BaHfF$_6$ (space group No. 67)
functional: r²SCAN
theoretical electronic band gap: 8.1 eV

Co$_4$RuAl (space group No. 12)
functional: r²SCAN
volume per atom: 12 Å³/atom

(001) SrNi$_2$As$_2$ surface (space group No. 139), ISPIN = 1
functional: r²SCAN+rVV10
work function Φ: 2.1 eV

Sc$_6$CuAl$_3$ (space group No. 12)
functional: r²SCAN
crystallographic density D$_x$: 3.34 g cm⁻³
decomposition energy (negative if stable): 56 meV/atom
crystal binding energy relative to isolated atoms: 4.21 eV per atom
DOS at the Fermi level: 0.81 per eV per atom